PET-MAD-S 1.6+D3(BJ) (machine-learned potential) gives As_P in ZnKP (P6_3/mmc) (1 in 8) a ΔE_sub of 0.02 eV.

GGA-PBEsol gives Ag_Mg in hexagonal magnesium diboride (1 in 24) (remark: doubtful) a ΔE_sub of 1.87 eV.

HSE gives Fe_Nb in a sheet of niobium ditelluride (NbTe2) (1 in 12) (remark: doubtful: it includes the strain energy of another functional's geometry) a ΔE_sub of 0.32 eV.

r2SCAN+D3(BJ) gives Mo_Zr (site 2 of 2) in Zr3Hf4N8 (C2/m) (1 in 6) (remark: doubtful: it includes the strain energy of another functional's geometry) a ΔE_sub of 3.61 eV.

GGA-PBEsol gives Au_Pd in Pd12W (Im-3) (1 in 24) a ΔE_sub of -0.05 eV.

r²SCAN gives Pb_As in cadmium diarsenide (CdAs2) (I4_122) (1 in 16) a ΔE_sub of 1.27 eV.

SevenNet-0 (machine-learned potential) gives Sn_Co in L12 Co3Ti (Pm-3m) (1 in 24) a ΔE_sub of 0.08 eV.

GAM gives Cd_Ga in GaInCu2Se4 (I-42m) (1 in 4) a ΔE_sub of 0.63 eV.

vdW-DF-cx gives Sb_Hf in cubic hafnium(IV) nitride (I-43d) (1 in 12) (remark: doubtful: it includes the strain energy of another functional's geometry) a ΔE_sub of 7.28 eV.

SevenNet-0 (machine-learned potential) gives Se_N in Zr6NO (R-3) (1 in 4) a ΔE_sub of 1.99 eV.

LDA gives Co_Cr in AlCr4W (F-43m) (1 in 16) (remark: doubtful: it includes the strain energy of another functional's geometry) a ΔE_sub of 0.18 eV.

r2SCAN+D3(BJ)-ATM predicts that substitutional vanadium on the gallium site in rhombohedral lanthanum gallate (R-3c) (1 in 8) (remark: doubtful: it includes the strain energy of another functional's geometry) has a ΔE_sub of -1.21 eV.

SevenNet-l3i5 (machine-learned potential) predicts that Cd_Mg in pyrite-type magnesium peroxide (1 in 16) has a ΔE_sub of 3.74 eV.

LDA predicts that Si_In in InHg2CuS4 (Pmn2_1) (1 in 4) has a ΔE_sub of 0.81 eV.

rSCAN gives Rh_Sn in rutile tin dioxide (1 in 16) (remark: doubtful: it includes the strain energy of another functional's geometry) a ΔE_sub of 3.64 eV.

GGA-PBEsol predicts that Ge_B (site 2 of 2) in strontium tetraborate (SrB4O7) (Pmn2_1) (1 in 16) (remark: doubtful: the cell isn't fully relaxed) has a ΔE_sub of 5.69 eV.